Calculated properties

(2×2)-O_fcc/Ir(111) at θ_O = 0.25, C atom (in C5H4N; bonded to N and C, and to O of the surface) of reacted pyridine (split into C5H4N (on Ir and O) and H (on Ir)), adsorbate coverage of 0.98 per nm² / RPBE ΔSCF on r²SCAN+rVV10 geometries (remark: not checked against measurements; other products may be lower) / core-level C 1s binding-energy shift (relative to C bonded to H, N and C in gaseous pyridine, after adding the adsorbate-free surface's work function) 0.51 eV
amorphous multicomponent oxide with In, Ga and Zn cations in a mole ratio of 2:1:3, Zn atom (neighbours O at 1.85, 1.95 and 2.01 Å; nearest metal Zn at 3.03 Å; 3.72 Å from the defect) at an O vacancy holding one H (charge 0; as H on metal; the missing O was bonded to 3 In and 1 Zn; nearest metals In at 2.0 Å, In at 2.1 Å, Zn at 2.4 Å, Zn at 3.2 Å and Zn at 3.2 Å) / LAK on r²SCAN geometries (remark: not checked against measurements; a learned potential made the glass; it may ionize in a larger cell; the isotropic part lacks core polarization; this form is never the stable one in HSE06) / isotropic value of the ⁶⁷Zn hyperfine A tensor 133 MHz / smallest-magnitude principal value of the ⁶⁷Zn hyperfine tensor 123 MHz / intermediate-magnitude ⁶⁷Zn A-tensor principal component 127 MHz / ⁶⁷Zn hyperfine coupling Azz (largest-magnitude principal value) 148 MHz
ZrO2(-111) (monoclinic, hydroxylated, bridging OH at 4.5 nm⁻²), surface Zr atom (bonded to 6 O, and to N of the adsorbate; 1.5 Å below the adsorbate-free surface's top heavy atom; one of 2 alike) beside the adsorbed product of the step O-H* + Hf(NEtMe)4 → O-Hf(NEtMe)3* + HNEtMe, adsorbate coverage of 0.75 per nm² / PBEsol ΔSCF on r²SCAN+rVV10 geometries (remark: its lab check passed, but had no case like this; the product may have lower forms; less sure for a transition metal in a compound) / Zr 3d5/2 binding energy shift relative to the substrate peak -0.04 eV
Ru(0001)-(2×2) with 0.25 ML of O in hcp sites, surface Ru atom (bonded to 9 Ru, and to O of the adsorbate; 1.2 Å below the adsorbate-free surface's top heavy atom) beside intact adsorbed CO2, adsorbate coverage of 0.99 per nm² / RPBE ΔSCF on r²SCAN+rVV10 geometries / binding energy of the Ru 3d5/2 photoemission line (zero at the Fermi level, calibrated using one measured line) 279.60 eV / Ru 3d5/2 binding energy shift relative to the substrate peak -0.39 eV
half-Heusler PtMgSb (F-43m) / RPBE + Boltzmann transport with electron-phonon scattering (remark: the same calculation in r2SCAN missed its lab check on Hall coefficients for a constant mean free path) / low-field ordinary Hall constant at 295 K (positive if hole-like) 2.41 ×10⁻¹⁰ m³/C / phonon-limited Hall mobility μH at 295 K 16 cm2/V·s
gas-phase reaction MoO2Br2 + Si(OH)(NH2)3 → MoO2(OSi(NH2)3)Br + HBr, second reactant: a molecular model of a silanol on nitride; surface modeled: silicon nitride / ωB97X-D3(BJ) (remark: another of the model's groups binds in the highest saddle, which may lie too low) / Δ‡S at 298 K and 1 bar (singlet PES, referenced to separated reactants) -205.3 J/(mol K) / zero-point energy of the singlet transition state relative to the separated reactants -5.4 kJ/mol
free pair of neutral technetium and thallium atoms, zero of energy at infinitely separated atoms, lowest electronic state obtained / scalar-relativistic PBE0 (remark: not checked against measurements; lacks spin-orbit coupling, which matters here) / pair interaction energy at an interatomic distance of 1.1 Å 183.1 eV / pair interaction energy at an interatomic distance of 1.2 Å 120.6 eV / pair interaction energy at an interatomic distance of 1.3 Å 80.20 eV / pair interaction energy at an interatomic distance of 1.4 Å 53.67 eV / pair interaction energy at an interatomic distance of 1.5 Å 36.10 eV / pair interaction energy at an interatomic distance of 1.6 Å 23.81 eV
adsorption system of GaI3 on hydroxylated Al2O3(0001) (α phase), 15.3 bridging OH nm^-2, molecular adsorption, coverage 0.73 nm⁻² / HSE06-D3//r²SCAN+rVV10 (remark: not checked against measurements; counts from the monomer, though the vapour can be largely dimers) / adsorption energy (negative if bound) -2.13 eV